aqueous Si-O scission with H3PO4 as the etching species (SiF3-OSiH3 cluster for SiO2) (with 2 extra explicit water molecules and 1 M etchant, via an associative route) was studied in PBE0-D3(BJ)/SMD//B3LYP-D4 (remark: this method missed its lab check), where its ΔG for forming the fourth intermediate, an adduct, from the isolated reactants at 25 °C equals 42.4 kJ/mol, its Gibbs free energy at 25 °C of the fifth transition structure (breaking Si–O bond) referenced to the infinitely separated reactants equals 53.8 kJ/mol and its Gibbs free energy change from the separated reactants to the product complex at 25 °C equals 31.7 kJ/mol.
the aqueous cleavage of the Si-N bond of Si(NH2)2(OH)-NHSiH3 (a cluster model of silicon nitride) by HF with acetic acid (3 further explicit waters, etchant at 1 mol/L, its parts already together, associative path) was studied in ωB97M-V/SMD//B3LYP-D4 (remark: this method missed its lab check), where its ΔG for forming the fourth intermediate, an adduct, from the isolated reactants at 25 °C equals -72.3 kJ/mol, its G_rel of the fifth TS (2 H transfers) at 25 °C, referenced to the free reactants equals -46.5 kJ/mol, its free energy of intermediate 5 (adduct) at 25 °C with respect to the separated reactants equals -89.7 kJ/mol, its free energy of the sixth transition state (Si-N bond breaking) relative to the isolated reactants at 25 °C equals -75.5 kJ/mol and its Gibbs free energy change from the separated reactants to the product complex at 25 °C equals -109.3 kJ/mol.